crystal; symmetry; system; functional; remark; result; experiment
ordered Sn₀.₁₂₅Si₀.₈₇₅C; #160; -; DFT (PBE); -; "lattice constant a 3.159 Å; lattice constant c 62.16 Å; density 3.816 g/cm³; mean distance to the nearest neighbour 1.901 Å; shortest distance from Si to its first shell of neighbours 1.847 Å; longest distance from Si to its first shell of neighbours 1.927 Å"; -
Hg₂PCl; #160; -; DFT-LDA; -; volume 26.3 Å³/atom; -
ordered Si₀.₁₂₅Ge₀.₈₇₅; #215; -; HSE06 hybrid DFT; doubtful: the step to a band edge, which was taken from another method's bands, may not hold here; calculated band gap 0.78 eV; -
Li₂Al₄PtNi; #166; -; DFT (PBE); -; calculated band gap 0.00 eV; -
Ba₂LaTaS₆; #225; pressurized to 4 GPa; rSCAN; -; calculated smallest direct gap 0.882 eV; -
Na₂NbSbO₆; #148; -; DFT (PBE); -; "density 4.918 g/cm³; mean distance to the nearest neighbour 2.071 Å; lattice constant a 5.528 Å; lattice constant c 13.65 Å; mean distance from the Na site to its first shell of neighbours 2.532 Å"; -
PtNiCu₃; #156; -; PET-OMat-S (machine-learned potential); -; "elastic constant C44 31.27 GPa; Poisson's ratio (Hill average) 0.411; longitudinal speed of sound in a polycrystal 4.011 km/s; transverse speed of sound in a polycrystal 1.558 km/s; elastic Debye temperature 219.6 K"; -
ordered Zn₀.₅Cd₀.₅Se; #156; -; DFT (PBE); -; "lattice constant a 4.198 Å; lattice constant c 13.88 Å; density 5.261 g/cm³; mean distance to the nearest neighbour 2.548 Å; shortest distance from Zn to its first shell of neighbours 2.481 Å; longest distance from Zn to its first shell of neighbours 2.542 Å"; -
ordered K₀.₅Na₀.₅TaO₃; #123; -; SevenNet-l3i5 (machine-learned potential); without LO-TO splitting; highest zone-center phonon 836 cm-1; -
cubic SrSnO₃; #221; -; CHGNet 0.3.0 (machine-learned potential); -; "shear modulus (Hill average) 68.88 GPa; Young's modulus (Hill average) 180.5 GPa; elastic constant C11 279.6 GPa; elastic constant C12 97.88 GPa; elastic constant C44 57.15 GPa; Poisson's ratio (Hill average) 0.310"; -
Sn3SSe2; P-3m1; at 4.5 GPa; SCAN; -; volume 24.4 Å³/atom; -
CoNi₃Si₈; #123; +2% (001) biaxial strain; DFT (PBE); -; "density of states within about 0.4 eV of the Fermi level 0.227 states/eV per atom; energy relative to the unstrained cell 6.090 meV/atom; mean in-plane stress, positive in tension 3.805 GPa"; -
ordered Zr₀.₅Hf₀.₅O₂; #119; -; DFT (PBE); without LO-TO splitting; highest zone-center phonon 618 cm-1; -
PbBi₂SnO₆; #155; pressurized to 2.5 GPa; PBE0@PBE; -; calculated band gap 2.26 eV; -
WTiGe₂; #25; -1.5% axial strain in the [001] direction; DFT (PBEsol); -; "density of states within about 0.2 eV of the Fermi level 0.406 states/eV per atom; mean Fermi velocity 5.935 10⁵ m/s; energy relative to the unstrained cell 1.867 meV/atom; uniaxial stress, positive in tension -2.628 GPa"; -
Cs2PbGeI6; Fm-3m; -; DFT (PBEsol); without LO-TO splitting; highest zone-center phonon 126 cm-1; -
Tl₂CrMnCl₆; #123; uniaxial [100] strain of -3%, laterally clamped; PET-OMat-S (machine-learned potential); -; "energy relative to the unstrained cell 4.541 meV/atom; uniaxial stress, positive in tension -2.015 GPa"; -
Tl2SnCl6; Fm-3m; -3.6% biaxial strain in the (001) plane; GW (G₀W₀@PBE); -; calculated smallest direct gap 4.131 eV; -
Ga2Al2B3As7; I-4m2; at 5 GPa; DFT (PBEsol); -; volume 17.7 Å³/atom; -
inverse spinel MgGa₂O₄; #74; -0.8% axial strain in the [010] direction; r2SCAN meta-GGA; -; "energy relative to the unstrained cell 0.575 meV/atom; uniaxial stress, positive in tension -2.280 GPa"; -
ordered Co₂Si₀.₂₅Ge₀.₇₅; #44; pressurized to 4 GPa; DFT-LDA; -; volume 10.6 Å³/atom; -
Hf₃Ta₅N₈; #25; -; PET-OMat-S (machine-learned potential); -; lowest optical phonon at the zone centre (negative if imaginary) 84.19 cm⁻¹; -
WMoS3Se; Cm; +1.5% biaxial strain in the (100) plane; PBE+D3(BJ); -; electron effective mass 0.53 m_e; -
SnS₂; -; two-dimensional (2D) nanosheet; DFT (PBEsol); -; hole mass (harmonic mean over directions) 0.446 m_e; -
VSnS₂Se₂; #156; +1.5% (0001) biaxial strain; PBE+D3(BJ); -; volume 21.6 Å³/atom; -
Ru₅Si₃; #55; -; DFT-LDA; -; volume 12.6 Å³/atom; -
La2C3; I-43d; -1% uniaxial strain along [111]; DFT (PBEsol); -; calculated band gap 0.00 eV; unstrained La2C3 (I-43d): band gap = 0 eV (a metal, no gap)
Cu2MnSn; Cmcm; -; r2SCAN meta-GGA; -; "density of states within about 0.2 eV of the Fermi level 0.400 states/eV per atom; spin polarisation near the Fermi level -32.95 %; largest spin moment on one atom 3.904 μB"; Cu2MnSn (Heusler, Fm-3m): ordered moment = 4.1 μB (for Mn)
SbAlPAs; #25; -; DFT (PBEsol); -; lowest optical phonon at the zone centre (negative if imaginary) 85.95 cm⁻¹; -
ordered Ta₀.₅Nb₀.₅Ge₂; #22; -; DFT (PBEsol); -; formation energy -0.34 eV/atom; -
ordered InP₀.₈As₀.₂; #119; -1.5% (001) biaxial strain; PBE+D4; -; volume 26.0 Å³/atom; -
TaVSe₅; #107; -; WC; -; magnetic moment 0.00 μB/atom; -